Simulation summary

orthorhombic Mo11 W1 [Immm, orthorhombic], point defect v_Mo^0 (site 2 of 5), 24-atom supercell; DFT (r2SCAN); average nearest-neighbor outward relaxation at the defect site: -0.019 Å; greatest distance moved by any host atom: 0.028 Å
monoclinic Hf1 Te3 [P2_1/m, monoclinic], point defect I_Te (site 1 of 3), 1/24 substitution; r2SCAN+D3(BJ); unit-cell edge length a: 5.884 Å; b-axis length: 3.917 Å; c: 10.20 Å; ⟨d⟩ from the doped site to its 4 NNs: 3.019 Å; lattice volume change on a per-atom basis: 0.370 %
orthorhombic Ba1 Cu1 Mn1 Se3(110) [Cmcm, orthorhombic], 11.4 Å thin film; optB88-vdW; density of states N(E) averaged over approximately EF ± 0.2 eV: 0.362 states/eV per atom; spin polarisation near the Fermi level: 91.97 %; maximum local spin moment: 4.110 Bohr magnetons
NbMo2 [I4/mmm], (001) surface, 14.3 Å film; optPBE-vdW; workfunction: 4.1 eV